Simulation summary

The hydrogen–iron complex (H_i–Fe_i) in diamond cubic Si (charge 0, spin 3/2, about Cs symmetry, nucleus: Si with 1 H at 1.58 Å, 3 Si at 2.32 to 2.39 Å and 1 Fe at 2.39 Å, 2.39 Å from the atom with the most spin) was studied in PBEsol on HSE06 geometries, where its spin density integrated over the atom's Voronoi cell equals 0.045 electrons.